Q: What does HSE06 ΔSCF on r²SCAN geometries give for La on Hf's site next to Sn on Hf's site in monoclinic HfO2 (P21/c) (charge -1, atom: Sn with 6 O at 1.97 to 2.14 Å, part of the defect) (remark: such values missed their lab check, which had only other elements)?
A: The Sn 3d XPS chemical shift vs. Sn on the Hf site (q = 0) is -0.31 eV.

Q: What does HSE06 ΔSCF on r²SCAN geometries give for Sn incorporated on the In sublattice neighboring H in an interstitial position in zinc-blende InP (F-43m) (charge 0, atom: Sn with 4 P at 2.61 to 3.11 Å, part of the defect) (remark: such values missed their lab check, which had only other elements; one k-point can split like atoms by about 0.3 eV)?
A: The Sn 3d XPS chemical shift vs. Sn on the In site (q = +1) is -1.27 eV.